First-principles data

Compound, Space group, System, Functional, Conduction-band effective mass [mₑ]
Zn2GaSc3O8, "Cm, No. 8", constrained to the Zn2GaAl3O8 lattice, LDA, 0.49